{"formula": "bare Cu(111)", "case": "reaction benzotriazole → C6H5N3* (with its ring open), 0.88 nm² cell, gas at 10 Pa", "xc": "transition-state theory on rev-vdW-DF2//r2SCAN+rVV10", "remark": "this method missed its lab check on sticking probabilities; the product can fall back, so it assumes a further step that takes 1 s; with estimated vibrations", "log10 of the net rate per site in s⁻¹, ignoring competing reactions (150 °C)": -9.3, "log10 of the net rate per site in s⁻¹, ignoring competing reactions (250 °C)": -10.1, "log10 of the net rate per site in s⁻¹, ignoring competing reactions (350 °C)": -10.7, "log10 of the net rate per site in s⁻¹, ignoring competing reactions (450 °C)": -11.0}
{"formula": "bare ruthenium(0001)", "case": "reaction AlCl3 → AlCl2* + Cl* at a full inhibitor layer of (dimethylamino)trimethylsilane (bound by SiMe3(NMe2) → SiC5H14N* + ½ H2; 1.9 per nm²), less one molecule per cell,, supercell area 1.57 nm², p_gas = 10 Pa", "xc": "transition-state theory on r2SCAN+rVV10", "remark": "not checked against measurements; an unconfirmed saddle; the product can fall back, so it assumes a further step that takes 1 s; with estimated vibrations", "log10 of the net rate per site in s⁻¹, ignoring competing reactions (150 °C)": 2.9, "log10 of the net rate per site in s⁻¹, ignoring competing reactions (250 °C)": 2.5, "log10 of the net rate per site in s⁻¹, ignoring competing reactions (350 °C)": 2.2}
{"formula": "dried amorphous SiO2 with 1.4 × 10¹⁴ free OH/cm² and strained, exposed surface Si", "case": "reaction [C4H9S]* + Hf(NMe2)4 → NMe2* + [C4H9S]Hf(NMe2)3 (Hf(NMe2)4 = tetrakis(dimethylamido)hafnium) at a full inhibitor layer of butanethiol (bound by BuSH → C4H9S* + H*; 0.7 per nm²), supercell area 1.45 nm², p_gas = 10 Pa", "xc": "transition-state theory on rev-vdW-DF2//r2SCAN+rVV10", "remark": "not checked against measurements; an unconfirmed saddle; one patch of a glass that a learned potential made; the separated products may be too high; the slab has a lower form; with estimated vibrations", "log10 of the net rate per site in s⁻¹, ignoring competing reactions (150 °C)": -5.6, "log10 of the net rate per site in s⁻¹, ignoring competing reactions (250 °C)": -5.8, "log10 of the net rate per site in s⁻¹, ignoring competing reactions (350 °C)": -6.1}
{"formula": "a-Si3N4 slab terminated by NH2 (4.3 nm⁻²) and NH (4.3 nm⁻²)", "case": "reaction Mo(CO)6 → Mo(CO)5* + CO at a full inhibitor layer of pivalic acid (bound by tBuCOOH + NH2* → C5H9O2* + NH3; 3.4 per nm²), less one molecule per cell,, supercell area 1.16 nm², p_gas = 10 Pa", "xc": "transition-state theory on r2SCAN+rVV10", "remark": "not checked against measurements; its edge-sharing tetrahedra may be unusually reactive; one patch of a glass that a learned potential made; the slab has a lower form; with estimated vibrations", "log10 of the net rate per site in s⁻¹, ignoring competing reactions (150 °C)": -14.9, "log10 of the net rate per site in s⁻¹, ignoring competing reactions (250 °C)": -12.1, "log10 of the net rate per site in s⁻¹, ignoring competing reactions (350 °C)": -10.2}
{"formula": "bare molybdenum(110)", "case": "reaction Ru(EtCp)2 → C14H17Ru* + H* (by C-H scission; Ru(EtCp)2 = bis(ethylcyclopentadienyl)ruthenium) at a full inhibitor layer of ethanol (bound by EtOH → C2H5O* + ½ H2; 5.9 per nm²), less one molecule per cell,, supercell area 1.54 nm², p_gas = 10 Pa", "xc": "transition-state theory on optB88-vdW//r2SCAN+rVV10", "remark": "not checked against measurements; assumes that the H is carried off; the reference layer relaxed to a lower form; with estimated vibrations", "log10 of the net rate per site in s⁻¹, ignoring competing reactions (150 °C)": -3.9, "log10 of the net rate per site in s⁻¹, ignoring competing reactions (250 °C)": -3.5, "log10 of the net rate per site in s⁻¹, ignoring competing reactions (350 °C)": -3.1}
{"formula": "amorphous Al2O3 with 7.2 OH per nm²", "case": "reaction MoCp2H2 → MoH(C5H5)2* + H* (MoCp2H2 = bis(cyclopentadienyl)dihydridomolybdenum), 1.11 nm² cell, gas at 10 Pa", "xc": "transition-state theory on r2SCAN+rVV10", "remark": "this method missed its lab check on sticking probabilities; one patch of a glass that a learned potential made; the product can fall back, so it assumes a further step that takes 1 s; the slab has a lower form; with estimated vibrations", "log10 of the net rate per site in s⁻¹, ignoring competing reactions (150 °C)": -22.4, "log10 of the net rate per site in s⁻¹, ignoring competing reactions (250 °C)": -20.7, "log10 of the net rate per site in s⁻¹, ignoring competing reactions (350 °C)": -19.6, "log10 of the net rate per site in s⁻¹, ignoring competing reactions (450 °C)": -18.8}
{"formula": "monoclinic ZrO2(-111), hydroxylated (4.5 bridging OH per nm²)", "case": "reaction O-H* + Mo(NtBu)2(NMe2)2 → O-Mo(NtBu)(NHtBu)(NMe2)2* (Mo(NtBu)2(NMe2)2 = bis(tert-butylimido)bis(dimethylamido)molybdenum), supercell area 1.33 nm², p_gas = 10 Pa", "xc": "transition-state theory on rev-vdW-DF2//r2SCAN+rVV10", "remark": "this method missed its lab check on sticking probabilities; includes a rearrangement of the surface; the product can fall back, so it assumes a further step that takes 1 s; the product is barely a minimum", "log10 of the net rate per site in s⁻¹, ignoring competing reactions (150 °C)": -5.7, "log10 of the net rate per site in s⁻¹, ignoring competing reactions (250 °C)": -8.6, "log10 of the net rate per site in s⁻¹, ignoring competing reactions (350 °C)": -10.6, "log10 of the net rate per site in s⁻¹, ignoring competing reactions (450 °C)": -12.1}
{"formula": "bare W(110)", "case": "reaction HfI4 → HfI3* + I*, 1.13 nm² cell, gas at 10 Pa", "xc": "transition-state theory on r2SCAN+rVV10", "remark": "this method missed its lab check on sticking probabilities; other bonds change too; the product can fall back, so it assumes a further step that takes 1 s", "log10 of the net rate per site in s⁻¹, ignoring competing reactions (150 °C)": -0.4, "log10 of the net rate per site in s⁻¹, ignoring competing reactions (250 °C)": -0.3, "log10 of the net rate per site in s⁻¹, ignoring competing reactions (350 °C)": -0.3, "log10 of the net rate per site in s⁻¹, ignoring competing reactions (450 °C)": -0.3}
{"formula": "amorphous HfO2 surface bearing 6.7 OH groups per nm²", "case": "reaction Hf(NMe2)4 → HfC8H24N4(H)* (in which the surface's O-H bond parts, with what it took from the surface in brackets; Hf(NMe2)4 = tetrakis(dimethylamido)hafnium) at a full inhibitor layer of 2,2,6,6-tetramethyl-3,5-heptanedione (enol) (bound by Hthd + OH* → C11H19O2* + H2O; 1.7 per nm²), supercell area 1.19 nm², p_gas = 10 Pa", "xc": "transition-state theory on r2SCAN+rVV10", "remark": "not checked against measurements; one patch of a glass that a learned potential made; the product can fall back, so it assumes a further step that takes 1 s; with estimated vibrations", "log10 of the net rate per site in s⁻¹, ignoring competing reactions (150 °C)": -16.9, "log10 of the net rate per site in s⁻¹, ignoring competing reactions (250 °C)": -17.0, "log10 of the net rate per site in s⁻¹, ignoring competing reactions (350 °C)": -17.6}
{"formula": "bare TiN(100)", "case": "reaction MoO2Cl2 → MoO2Cl* + Cl* at a full inhibitor layer of acetylacetone (enol) (bound by Hacac → C5H7O2* + ½ H2; 3.4 per nm²), 1.78 nm² cell, gas at 10 Pa", "xc": "transition-state theory on rev-vdW-DF2//r2SCAN+rVV10", "remark": "not checked against measurements; the adsorbed precursor is ionized, so this holds only at about one per cell; the product can fall back, so it assumes a further step that takes 1 s; with estimated vibrations", "log10 of the net rate per site in s⁻¹, ignoring competing reactions (250 °C)": -9.2, "log10 of the net rate per site in s⁻¹, ignoring competing reactions (400 °C)": -10.2, "log10 of the net rate per site in s⁻¹, ignoring competing reactions (550 °C)": -10.9}